Simulation summary

tetragonal CsTl₄Br₅ [P4/mmm]
functional: r2SCAN+rVV10
volume: 32 Å³ per atom

K3LaBi2 [I-42d]
functional: r2SCAN+rVV10
volume: 44 Å³ per atom

trigonal SrMn₅O₆ [P31m]
functional: PBE+U
density: 4.23 g/cm³

CsAg2F5 [C2/c]
functional: r2SCAN+rVV10
density: 5.17 g/cm³
energy above competing phases: 48 meV/atom
cohesive energy: 3.23 eV/atom

trigonal Li₅Tm₃Mg₂N₆ [P-3m1]
functional: r2SCAN
remark: 4f levels left out
calculated least direct gap: 2.00 eV

orthorhombic PbHgO₂F₂ [Fdd2]
functional: r2SCAN
formation energy: -1.3 eV per atom

3R-Lu₂CCl₂
functional: DD-r2SCANH with spin-orbit coupling
calculated band gap: 2.0 eV

orthorhombic KTiF₅ [Ima2]
functional: r2SCAN
density: 2.97 g/cm³
cohesive energy: 5.01 eV/atom